Simulation summary

Q: What does SG4 give for Ba$_4$Cu (space group Pm$\bar{3}$m) (fixed Ba$_4$Pt cell)?
A: The lowest zone-center optical phonon frequency (negative if imaginary) is 36.45 cm^-1.

Task: estimate the MACE-MPA-0 (machine-learned potential) result for BaIn$_2$Se$_4$ (space group I422).
Answer: volume 32.9 A^3/atom

Q: What does ωB97X give for Sr4Se3Te (space group I4/mmm) (on the lattice of Ba4Se3Te)?
A: The theoretical E$_g$^dir is 7.096 eV.

Task: estimate the optB88-vdW result for TiNbAl2 (space group Fm-3m) (on the lattice of TiNbRu2).
Answer: mean carrier speed at the Fermi energy 3.785 10⁵ m/s